Ba2SF2 (P-3m1) by vdW-DF-C09 -> Hill shear modulus 24.95 GPa, Young's modulus (Voigt–Reuss–Hill average) 65.22 GPa, second-order elastic constant C11 85.88 GPa, second-order elastic constant C12 38.68 GPa, second-order elastic constant C13 42.05 GPa
monoclinic ordered In₀.₅Ga₀.₂₅Al₀.₂₅As₀.₂₅Sb₀.₇₅ (Cm) by PET-OMAD-S+D3(BJ) (machine-learned potential) -> Hill shear modulus 22.69 GPa, Young's modulus (Voigt–Reuss–Hill average) 59.51 GPa, frequency of the highest optical mode at Γ in the computed cell 328.8 1/cm, enthalpy of mixing ΔH_mix from the Cm end members Ga₃AlAsSb₃ and In₃AlAsSb₃ -4.585 meV per atom, νH 0.311, empirically estimated Vickers hardness 3.427 GPa
tetragonal Zr₈Co₂FeNi (P422) by PET-OMat-S (machine-learned potential) -> Hill shear modulus 17.37 GPa, Young's modulus (Voigt–Reuss–Hill average) 49.56 GPa, second-order elastic constant C11 140.4 GPa, second-order elastic constant C12 127.8 GPa, second-order elastic constant C13 88.06 GPa, second-order elastic constant C33 134.5 GPa
tetragonal ordered Fe₄CoSn₀.₅Ge₀.₅ (I4/mmm) by PET-OMat-S (machine-learned potential) -> Hill shear modulus 62.75 GPa, Young's modulus (Voigt–Reuss–Hill average) 160.1 GPa, second-order elastic constant C11 211.1 GPa, second-order elastic constant C12 39.93 GPa, second-order elastic constant C13 95.60 GPa, second-order elastic constant C33 189.7 GPa
hexagonal ScZrSnC (P6₃mc) by MACE-MPA-0 (machine-learned potential) -> Hill shear modulus 75.90 GPa, Young's modulus (Voigt–Reuss–Hill average) 188.0 GPa, second-order elastic constant C11 229.0 GPa, second-order elastic constant C12 87.52 GPa, second-order elastic constant C13 57.95 GPa, second-order elastic constant C33 216.3 GPa
rhombohedral BaCuAl₂ (R-3m) by PET-OMat-S (machine-learned potential) -> Hill shear modulus 28.13 GPa, Young's modulus (Voigt–Reuss–Hill average) 69.65 GPa, second-order elastic constant C11 115.5 GPa, second-order elastic constant C12 30.91 GPa, second-order elastic constant C13 14.22 GPa, second-order elastic constant C33 67.81 GPa
La2PdZn (Amm2) by PET-OMAD-S (machine-learned potential) (remark: doubtful: it relaxed to a cell whose proportions differ from the given one's by over 8%) -> Hill shear modulus 19.94 GPa, Young's modulus (Voigt–Reuss–Hill average) 53.91 GPa, νH 0.352, isotropic aggregate VP 3.423 km s⁻¹, speed of sound (shear waves, polycrystal) 1.637 km s⁻¹, Debye temperature ΘD from the average sound velocity 187.2 K
monoclinic La₂AgIn₃ (Cm) by SevenNet-l3i5 (machine-learned potential) -> Hill shear modulus 13.17 GPa, Young's modulus (Voigt–Reuss–Hill average) 36.10 GPa, νH 0.371, isotropic aggregate VP 2.979 km s⁻¹, speed of sound (shear waves, polycrystal) 1.350 km s⁻¹, Debye temperature ΘD from the average sound velocity 149.3 K
Li2AgBiF6 (R3) by PET-MAD-S 1.6+D3(BJ) (machine-learned potential) -> Hill shear modulus 24.54 GPa, Young's modulus (Voigt–Reuss–Hill average) 62.95 GPa, second-order elastic constant C11 91.28 GPa, second-order elastic constant C12 40.69 GPa, second-order elastic constant C13 25.77 GPa, second-order elastic constant C33 73.02 GPa
trigonal In₆N₅P (P31m) by DFT (PBEsol) -> Hill shear modulus 47.49 GPa, Young's modulus (Voigt–Reuss–Hill average) 125.7 GPa, second-order elastic constant C11 186.4 GPa, second-order elastic constant C12 91.38 GPa, second-order elastic constant C13 76.73 GPa, second-order elastic constant C33 204.7 GPa
trigonal Ti₂VC₃ (P-3m1) by PET-OMAD-S (machine-learned potential) -> Hill shear modulus 162.4 GPa, Young's modulus (Voigt–Reuss–Hill average) 400.6 GPa, second-order elastic constant C11 460.0 GPa, second-order elastic constant C12 132.5 GPa, second-order elastic constant C13 158.2 GPa, second-order elastic constant C33 433.4 GPa
SrMgPdGe2 (I-4m2) by PET-MAD-S 1.6 (machine-learned potential) -> Hill shear modulus 36.89 GPa, Young's modulus (Voigt–Reuss–Hill average) 93.19 GPa, second-order elastic constant C11 102.2 GPa, second-order elastic constant C12 37.10 GPa, second-order elastic constant C13 49.69 GPa, second-order elastic constant C33 116.9 GPa
monoclinic ordered In₀.₅Ga₀.₅Sb (Cm) by DFT (PBEsol) -> Hill shear modulus 23.63 GPa, Young's modulus (Voigt–Reuss–Hill average) 60.56 GPa, νH 0.281, empirically estimated Vickers hardness 3.569 GPa, isotropic aggregate VP 3.709 km s⁻¹, speed of sound (shear waves, polycrystal) 2.046 km s⁻¹
CsRbK2BeAs2 (R3m) by PET-MAD-S 1.6 (machine-learned potential) -> Hill shear modulus 5.62 GPa, Young's modulus (Voigt–Reuss–Hill average) 15.11 GPa, frequency of the highest optical mode at Γ in the computed cell 791.9 1/cm, enthalpy of mixing ΔH_mix from the R-3m end members Cs₂K₂BeAs₂ and Rb₂K₂BeAs₂ 4.837 meV per atom, νH 0.344, isotropic aggregate VP 2.870 km s⁻¹
hexagonal Mg₂TiZn₆ (P6/mmm) by SevenNet-l3i5 (machine-learned potential) -> Hill shear modulus 19.97 GPa, Young's modulus (Voigt–Reuss–Hill average) 54.49 GPa, second-order elastic constant C11 105.3 GPa, second-order elastic constant C12 62.96 GPa, second-order elastic constant C13 44.94 GPa, second-order elastic constant C33 92.43 GPa
In5AsSb4 (I-4) by SevenNet-0 (machine-learned potential) -> Hill shear modulus 12.62 GPa, Young's modulus (Voigt–Reuss–Hill average) 34.10 GPa, second-order elastic constant C11 52.96 GPa, second-order elastic constant C12 29.57 GPa, second-order elastic constant C13 31.50 GPa, second-order elastic constant C33 51.63 GPa
cubic NbCr₃C₄ (Pm-3m) by SevenNet-0 (machine-learned potential) -> Hill shear modulus 39.89 GPa, Young's modulus (Voigt–Reuss–Hill average) 113.6 GPa, frequency of the highest optical mode at Γ in the computed cell 484.1 1/cm, νH 0.424, isotropic aggregate VP 6.800 km s⁻¹, speed of sound (shear waves, polycrystal) 2.471 km s⁻¹
rhombohedral Mg₂Ni₃As (R-3m) by SevenNet-0 (machine-learned potential) -> Hill shear modulus 42.77 GPa, Young's modulus (Voigt–Reuss–Hill average) 114.0 GPa, second-order elastic constant C11 161.2 GPa, second-order elastic constant C12 72.35 GPa, second-order elastic constant C13 86.61 GPa, second-order elastic constant C33 228.2 GPa
CsNbS2 (P-6m2) by DFT (PBEsol) -> Hill shear modulus 47.57 GPa, Young's modulus (Voigt–Reuss–Hill average) 118.0 GPa, second-order elastic constant C11 140.1 GPa, second-order elastic constant C12 49.68 GPa, second-order elastic constant C13 30.61 GPa, second-order elastic constant C33 180.5 GPa
monoclinic ordered Cs₀.₄Rb₀.₆H (C2/m) by DFT (PBEsol) -> Hill shear modulus 6.85 GPa, Young's modulus (Voigt–Reuss–Hill average) 16.88 GPa, νH 0.233, isotropic aggregate VP 2.517 km s⁻¹, speed of sound (shear waves, polycrystal) 1.485 km s⁻¹
tetragonal CaAuRuSi₂ (I-4m2) by MACE-MPA-0 (machine-learned potential) -> Hill shear modulus 47.19 GPa, Young's modulus (Voigt–Reuss–Hill average) 124.3 GPa, second-order elastic constant C11 166.6 GPa, second-order elastic constant C12 73.67 GPa, second-order elastic constant C13 90.31 GPa, second-order elastic constant C33 177.8 GPa
rhombohedral ordered In₀.₈Ga₀.₂As₀.₆Sb₀.₄ (R3m) by optB88-vdW -> Hill shear modulus 20.04 GPa, Young's modulus (Voigt–Reuss–Hill average) 52.02 GPa, second-order elastic constant C11 70.71 GPa, second-order elastic constant C12 31.04 GPa, second-order elastic constant C13 24.81 GPa, second-order elastic constant C33 83.59 GPa
BaMgTe2 (R-3m) by PET-OMAD-S (machine-learned potential) -> Hill shear modulus 18.70 GPa, Young's modulus (Voigt–Reuss–Hill average) 48.23 GPa, second-order elastic constant C11 58.23 GPa, second-order elastic constant C12 26.71 GPa, second-order elastic constant C13 26.96 GPa, second-order elastic constant C33 66.45 GPa
tetragonal Co₂Cu₂Al (I4/mmm) by PET-OMat-S (machine-learned potential) -> Hill shear modulus 54.61 GPa, Young's modulus (Voigt–Reuss–Hill average) 147.0 GPa, second-order elastic constant C11 194.9 GPa, second-order elastic constant C12 139.1 GPa, second-order elastic constant C13 151.9 GPa, second-order elastic constant C33 160.8 GPa
orthorhombic CsMgAgTe₂ (Cmme) by SevenNet-0 (machine-learned potential) -> Hill shear modulus 4.50 GPa, Young's modulus (Voigt–Reuss–Hill average) 11.87 GPa, νH 0.319, isotropic aggregate VP 1.939 km s⁻¹, speed of sound (shear waves, polycrystal) 1.000 km s⁻¹, Debye temperature ΘD from the average sound velocity 98.79 K
tetragonal V₃Mn₂Fe (P4/mmm) by MACE-MPA-0 (machine-learned potential) -> Hill shear modulus 99.86 GPa, Young's modulus (Voigt–Reuss–Hill average) 261.3 GPa, second-order elastic constant C11 386.6 GPa, second-order elastic constant C12 144.3 GPa, second-order elastic constant C13 147.6 GPa, second-order elastic constant C33 392.6 GPa
tetragonal ordered K₀.₅Na₀.₅MgAs (P4mm) by PET-OMAD-S (machine-learned potential) -> Hill shear modulus 16.74 GPa, Young's modulus (Voigt–Reuss–Hill average) 42.24 GPa, second-order elastic constant C11 66.97 GPa, second-order elastic constant C12 8.63 GPa, second-order elastic constant C13 17.94 GPa, second-order elastic constant C33 44.81 GPa
CaNiCuSi (P-6m2) by PET-OMat-S (machine-learned potential) -> Hill shear modulus 38.94 GPa, Young's modulus (Voigt–Reuss–Hill average) 99.42 GPa, second-order elastic constant C11 188.1 GPa, second-order elastic constant C12 67.62 GPa, second-order elastic constant C13 26.18 GPa, second-order elastic constant C33 99.34 GPa
rhombohedral LuAl₂Ga₂N₅ (R3m) by SevenNet-l3i5 (machine-learned potential) (remark: doubtful: the cell is unstable against strain in DFT) -> Hill shear modulus 47.96 GPa, Young's modulus (Voigt–Reuss–Hill average) 131.5 GPa, second-order elastic constant C11 290.5 GPa, second-order elastic constant C12 112.6 GPa, second-order elastic constant C13 89.10 GPa, second-order elastic constant C33 363.0 GPa
cubic Zn₆SnO₈ (Fm-3m) by PET-OMAD-S (machine-learned potential) -> Hill shear modulus 55.05 GPa, Young's modulus (Voigt–Reuss–Hill average) 147.0 GPa, second-order elastic constant C11 199.4 GPa, second-order elastic constant C12 123.0 GPa, second-order elastic constant C44 70.35 GPa, νH 0.335
tetragonal SrZnPd₂Ga (I-4m2) by PET-OMAD-S (machine-learned potential) -> Hill shear modulus 21.36 GPa, Young's modulus (Voigt–Reuss–Hill average) 58.92 GPa, second-order elastic constant C11 109.1 GPa, second-order elastic constant C12 52.29 GPa, second-order elastic constant C13 75.91 GPa, second-order elastic constant C33 119.6 GPa
HfSi (Cmcm) by PET-OMAD-S (machine-learned potential) -> Hill shear modulus 79.80 GPa, Young's modulus (Voigt–Reuss–Hill average) 201.7 GPa, νH 0.264, isotropic aggregate VP 4.924 km s⁻¹, speed of sound (shear waves, polycrystal) 2.788 km s⁻¹, Debye temperature ΘD from the average sound velocity 361.1 K